First-principles data

| Compound | Symmetry | Functional | Volume per atom [Å³/atom] |
|---|---|---|---|
| CuMg14ZnO16 | Pmmm | r2SCAN+U | 9.3 |
| La3BiS6 | R-3 | r2SCAN meta-GGA | 29.8 |